crystal, symmetry, theory, result
Zn2SnO4, P4122, DFT (r2SCAN), Δa/a0 in percent at a ΔV/V0 of 1% 0.33; linear strain along c (%) per 1% increase in volume 0.35
MgTiIrAl, F-43m, DFT (r2SCAN), powder SHG coefficient 40.4 pm/V; largest nonlinear optical coefficient d with fundamental and second harmonic polarised in the same direction 55.1 pm/V; n 4.354; Miller's rule coefficient Δ 0.007 pm/V